DFT results

Sn2Zr3Se8 [C2/m, no. 12], (110) face, thickness t = 20.0 Å
functional: HISS
electron affinity: 4.30 eV

Ba2HgO2Br2 [C2/m, no. 12], (010) face, thickness t = 10.6 Å
functional: r²SCAN+D4
electron affinity: 1.64 eV

ordered Ga0.8Al0.2Sb [I-4, no. 82], (100) face, thickness t = 14.5 Å
functional: HSE06 hybrid DFT
electron affinity: 3.98 eV

HgPF6Br, sheet
functional: r2SCAN meta-GGA
remark: doubtful
electron affinity: 7.28 eV

TiGeO4 [I-4m2, no. 119], (100) face, thickness t = 3.7 Å
functional: DFT-LDA
electron affinity: 5.07 eV

nickel(IV) oxide [R-3m, no. 166], free-standing 2D crystal, 4-layer stack
functional: HSE06+D3
electron affinity: 6.86 eV

NbVO5 [P4/nmm, no. 129], (100) face, thickness t = 6.8 Å
functional: optPBE-vdW
electron affinity: 5.28 eV

LaLu2AlO6 [Pmn21, no. 31], (110) face, thickness t = 9.3 Å
functional: DFT (PBEsol)
electron affinity: 1.73 eV

trihafnium tetranitride [R-3m, no. 166], (10-11) face, thickness t = 14.6 Å
functional: r²SCAN+SOC
electron affinity: 4.08 eV

HgZn2SSe2 [Imm2, no. 44], (010) face, thickness t = 6.1 Å
functional: DFT (PBEsol)
electron affinity: 4.19 eV

ScVO4 [P2/c], (010) surface, 10.4 Å film
functional: MS1
electron affinity: 5.11 eV

ordered Si0.5Sn0.5 [P63mc, no. 186], (11-20) face, H-terminated 8.4 Å slab
functional: DFT (PBEsol)
electron affinity: 3.29 eV